With PET-MAD-S 1.6 (machine-learned potential), we obtain for SrPt2Zn3 (P6/mmm) (remark: without LO-TO splitting) a maximum zone-center phonon frequency (no LO-TO splitting) of 227 cm^-1. With r²SCAN+D3(BJ)-ATM, we obtain for Ti4Zn (I4/mmm) an electronic density of states near the Fermi level (within about 0.2 eV) of 1.215 states/eV per atom. With r2SCAN, we obtain for VTa2N3 (R32) an electronic density of states near the Fermi level (within about 0.2 eV) of 0.042 states/eV per atom. Calculations on AuAlS2 (C2/c) (-1.5% biaxial strain in the (001) plane) with PET-OMat-S (machine-learned potential) yield a strain energy per atom of 3.227 meV/atom and a mean biaxial stress (tension positive) of -1.748 GPa. Calculations on GaAs (gallium arsenide) (P6_3/mmc) with HSE06 (remark: doubtful: it includes the strain energy of another functional's geometry) yield a relative energy vs. the sphalerite-type polymorph of 454.6 meV/atom. Calculations on HgZnSe2 (Pmc2_1) with HSE06 yield a computed band gap of 0.98 eV. With AM05, we obtain for Ti4Si3GeS4 (I-42m) an electronic density of states near the Fermi level (within about 0.4 eV) of 0.263 states/eV per atom. Calculations on Sr3Al2As4 (C2/c) with r2SCAN yield a shortest center-to-vertex distance in the As coordination polyhedron of 2.466 Å and a longest As bond length in the first coordination shell of 2.531 Å. With SevenNet-0 (machine-learned potential), we obtain for PtNiAl2 (I-4m2) an enthalpy of formation of -0.78 eV/atom. With r2SCAN, we obtain for GaAl2P3 (C2221) (remark: without LO-TO splitting) a maximum zone-center phonon frequency (no LO-TO splitting) of 454 cm^-1. Calculations on WMnNiAl (F-43m) (sheared by +4.5% between the [001] and [110] axes) with HSE06 yield an electronic density of states near the Fermi level (within about 0.2 eV) of 0.629 states/eV per atom, an average v_F of 4.154 10⁵ m/s, a strain energy per atom of 11.33 meV/atom and a shearing stress of 6.332 GPa. Calculations on Ti4MoWAl6 (C2/m) with HSE06 (remark: without LO-TO splitting) yield a maximum zone-center phonon frequency (no LO-TO splitting) of 360 cm^-1.